Be4SeO3 (space group No. 215) | LDA | mixing enthalpy with respect to F-43m BeSe and F-43m BeO 418.1 meV/atom